First-principles data

Crystal; Space group; Case; Method; Remark; Result
gas-phase dissociative ionization e⁻ + MoMeCl2 → MoMeCl + Cl⁺ + 2 e⁻; -; -; ωB97M-V//ωB97X-D3(BJ); not checked against measurements; thermodynamic threshold (T = 0 K) 17.06 eV
methylated amorphous SiO2 (a model of SiOCH), with 2.8 Si-CH3 and 1.4 OH per nm²; -; "reaction O-H* + TaCl5 → O-TaCl4* + HCl at a full inhibitor layer of (dimethylamino)trimethylsilane (bound by SiMe3(NMe2) + H* → SiC3H9* + C2H7N; 0.7 per nm²), 1.45 nm² cell, gas at 10 Pa"; transition-state theory on HSE06-D3(BJ)//r2SCAN+rVV10; "not checked against measurements; one patch of a glass that a learned potential made; the slab may have a lower form; with estimated vibrations"; "log10 of the net rate per site in s⁻¹ at 250 °C, ignoring competing reactions -14.6; log10 of the net rate per site in s⁻¹ at 400 °C, ignoring competing reactions -11.5; log10 of the net rate per site in s⁻¹ at 550 °C, ignoring competing reactions -9.5"
amorphous oxide of Ga and Zn in the atomic ratio 1:5; -; "H atom (neighbours Ga at 1.66 Å (which has 3 O), Zn at 1.71 Å (3 O); nearest O at 2.68 and 2.71 Å) at an O vacancy holding two H (charge 0; as two H on metals; the missing O was bonded to 2 Ga and 1 Zn; nearest metals Ga at 1.7 Å, Zn at 1.9 Å, Ga at 2.9 Å, Zn at 3.4 Å and Zn at 3.6 Å)"; LAK on r2SCAN geometries; "such values missed their lab check, which had only other elements; a learned potential made the glass; includes a lasting rearrangement of the glass"; "²H C_Q 0.060 MHz; electric field gradient asymmetry parameter 0.61"
bare NiSi(010), in the setting Pnma, whose b is the shortest axis; -; "C atom (bonded to 3 H and Al, and to Ni of the surface; C-Al 2.14 Å, C-surface Ni 2.15 Å) of intact adsorbed AlMe3, coverage 0.89 per nm²"; r2SCAN on r2SCAN+rVV10 geometries; "the thin slab distorts; the surface is metastable, as it has a lower form; at best metastable, as a reacted form is lower"; "initial-state Bader charge of C (no core hole) -0.53 e; C Bader charge (core-hole state, incl. hole charge) -1.29 e; adsorbate's uptake of Bader electrons in response to core ionisation (overstates the charge transfer) 0.53"
V_O + NH complex near the a-Al2O3/a-InGa3Zn2O8 interface; -; within non-crystalline InGa3Zn2O8, 0.3 Å from interface no. 1; TASK; "one site in one model; shallow levels aren't counted; the passivant doesn't stay bonded at the defect"; "stable charge state at the a-InGa3Zn2O8 VBM 1 e; equilibrium charge state at EF = EC in a-InGa3Zn2O8 0.00 e"
Pt(111) (clean surface); -; "reaction [C2H3O2]* + HfCl4 → Cl* + [C2H3O2]HfCl3* at a full inhibitor layer of acetic acid (bound by AcOH → C2H3O2* + ½ H2; 7.2 per nm²), 1.67 nm² slab cell, gas phase at 10 Pa"; transition-state theory on rev-vdW-DF2//r2SCAN+rVV10; "not checked against measurements; an inhibitor lifts off the surface, over an unknown barrier; an unconfirmed saddle; includes a rearrangement of the surface; the product can fall back, so it assumes a further step that takes 1 s; with estimated vibrations"; "log10 of the net rate per site in s⁻¹ at 150 °C, ignoring competing reactions 3.6; log10 of the net rate per site in s⁻¹ at 250 °C, ignoring competing reactions 0.8; log10 of the net rate per site in s⁻¹ at 350 °C, ignoring competing reactions -1.3"
rock-salt ZrN(001) / hcp Ru(0001) junction; -; bottom layer named first, 3:5 surface-cell coincidence, residual strain ≤ 1.1%, close-packed rows at 14° to those of the preceding crystal; DFT-PBEsol; "the same calculation in r2SCAN missed its lab check; an idealized interface"; W_adh for ZrN (bottom)/Ru (top) 2.48 J/m²
B2 HfRu; Pm-3m; r2SCAN structure; r2SCAN + Boltzmann transport with a constant mean free path; not checked against measurements; "transverse orbital magnetoresistance ratio averaged over three axes for field times mean free path of 100 T nm 1.1 %; transverse orbital magnetoresistance ratio averaged over three axes for field times mean free path of 1000 T nm 44 %; longitudinal orbital magnetoresistance Δρ/ρ at Bℓ = 100 T nm, averaged over three axes 0.061 %; longitudinal orbital magnetoresistance Δρ/ρ at Bℓ = 1000 T nm, averaged over three axes 0.99 %"